{"formula": "Li2ScPuS4", "sg": "P2/m, monoclinic", "xc": "r2SCAN meta-GGA", "μ_0M_s [T]": 0.37}
{"formula": "SrCuRuO6", "sg": "C2", "xc": "r2SCAN meta-GGA", "bulk modulus K [GPa]": 86}
{"formula": "Ba6In2O", "sg": "Fm-3m", "xc": "r2SCAN meta-GGA", "Ba 5d PDOS at EF (states/eV/Ba atom)": 0.78, "In 5s PDOS at EF (states/eV/In atom)": 0.017, "In 5p PDOS at EF (states/eV/In atom)": 1.93, "O 2p PDOS at EF (states/eV/O atom)": 0.012}
{"formula": "Sr2PdZrO6", "sg": "P21/c, monoclinic", "xc": "r2SCAN meta-GGA", "me* (⊥ ab) [mₑ]": 0.39, "effective mass of electrons along the crystallographic a axis [mₑ]": 0.56, "electron effective mass along b [mₑ]": 0.57}
{"formula": "SrPt3Au2", "sg": "P6/mmm, hexagonal", "xc": "r2SCAN meta-GGA", "cell volume per atom [Å^3/atom]": 19.6}
{"formula": "NdPtGe2", "sg": "Immm, orthorhombic", "xc": "r2SCAN meta-GGA", "volume-specific absorption cross-section σ_abs/V of a small sphere in H₂O (400–700 nm) [μm²/μm³]": 12, "volume-specific absorption cross-section σ_abs/V of a small sphere in H₂O (700–1350 nm) [μm²/μm³]": 5.9}
{"formula": "TlCdFe2Cl8", "sg": "P1", "xc": "r2SCAN+U+rVV10", "me* [mₑ]": 15.00}
{"formula": "Fe2NbSe3", "sg": "P21/m", "xc": "HSE06 hybrid DFT", "computed Eg (one spin channel) [eV]": 0.50}
{"formula": "CaPd4ZnAl2", "sg": "R-3m, rhombohedral", "xc": "r2SCAN meta-GGA", "remark": "metallic, and in good metals electrons carry most of the heat", "bulk modulus divided by modulus of rigidity": 2.42, "compressional wave velocity [km/s]": 4.33, "shear wave velocity [km/s]": 2.24, "average acoustic velocity [km/s]": 2.50, "θ_Debye [K]": 291, "minimum lattice thermal conductivity [W m⁻¹ K⁻¹]": 0.75}
{"formula": "Sr4ZnFe3O12", "sg": "Im-3m, cubic", "xc": "r2SCAN+U", "volume-specific absorption cross-section σ_abs/V of a small sphere in H₂O (400–700 nm) [μm²/μm³]": 19, "volume-specific absorption cross-section σ_abs/V of a small sphere in H₂O (700–1350 nm) [μm²/μm³]": 14}
{"formula": "Sc6Zr2Ag", "sg": "P-62m, hexagonal", "xc": "r2SCAN meta-GGA", "remark": "metallic, and in good metals electrons carry most of the heat", "bulk modulus divided by modulus of rigidity": 1.90, "compressional wave velocity [km/s]": 5.10, "shear wave velocity [km/s]": 2.83, "average acoustic velocity [km/s]": 3.16, "θ_Debye [K]": 329, "minimum lattice thermal conductivity [W m⁻¹ K⁻¹]": 0.73}
{"formula": "LaMgB12", "sg": "P4/mmm", "xc": "r2SCAN meta-GGA", "remark": "metallic, and in good metals electrons carry most of the heat", "bulk modulus divided by modulus of rigidity": 2.75, "compressional wave velocity [km/s]": 8.46, "shear wave velocity [km/s]": 4.18, "average acoustic velocity [km/s]": 4.70, "θ_Debye [K]": 648, "minimum lattice thermal conductivity [W m⁻¹ K⁻¹]": 2.0}